Calculated properties

formula & space group & functional & remark & result \\
\hline
trigonal O₆TeW & P312, #149 & DFT-r2SCAN & without LO-TO splitting & maximum zone-center phonon frequency (no LO-TO splitting) 919 cm-1 \\
orthorhombic AlC₂LiN₄ & Pbcn, #60 & DFT-r2SCAN & - & mass density 2.40 g cm⁻³; formation energy with respect to competing phases -5 meV atom⁻¹; cohesive energy per atom 5.60 eV atom⁻¹ \\